Simulation summary

PET-OMat-S+D3(BJ) (machine-learned potential) run on BaPbTi2O6 (space group Fm-3m, No. 225) finished: volume = 12.6 Å³/atom